DFT results

## LaAlO3 in non-crystalline form, one Ar atom, at one cell's bottleneck, in a ring of 1 Al, 4 La and 5 O atoms, centred 1.65 Å from the nearest atom of the undisturbed glass, closest contact Ar to O 2.60 Å, at the transition state
r2SCAN+rVV10 results
remark: a learned potential made the glass; bonds of the glass change
harmonic vibrational frequency of the guest's highest mode with the glass atoms frozen: 250 cm-1
ω_harm of the guest (2nd highest mode, fixed host): 170 cm-1

## TiSi2O6 in non-crystalline form, one CO2 molecule, at one cell's bottleneck, in a ring of 3 Ti, 5 Si and 8 O atoms, centred 2.22 Å from the nearest atom of the undisturbed glass, closest contact O to O 2.50 Å, at the transition state
r2SCAN+rVV10 results
remark: a learned potential made the glass; bonds of the glass change; for the intact gas, which may also react with the glass; counted from a lower form of the glass
ω_harm of the guest (7th highest mode, fixed host): 210 cm-1
ω_harm of the guest (8th highest mode, fixed host): 110 cm-1

## GeS2 in non-crystalline form, one CH4 molecule, at one cell's lowest site, centred 3.81 Å from the nearest atom of the undisturbed glass, closest contact H to S 3.12 Å, at rest
r2SCAN+rVV10 results
remark: a learned potential made the glass
ω_harm of the guest (13th highest mode, fixed host): 70 cm-1

## amorphous SiO2 of ordinary density, built by bond switching, one HCl molecule, at one cell's lowest site, centred 3.19 Å from the nearest atom of the undisturbed glass, closest contact H to O 1.95 Å, at rest
r2SCAN+rVV10 results
remark: the glass is a bond-switching model
harmonic vibrational frequency of the guest's highest mode with the glass atoms frozen: 2760 cm-1
ω_harm of the guest (2nd highest mode, fixed host): 430 cm-1
3rd highest harmonic vibrational wavenumber of the guest in the rigid glass: 370 cm-1
ω_harm of the guest (4th highest mode, fixed host): 110 cm-1
ω_harm of the guest (5th highest mode, fixed host): 60 cm-1
ω_harm of the guest (6th highest mode, fixed host): 30 cm-1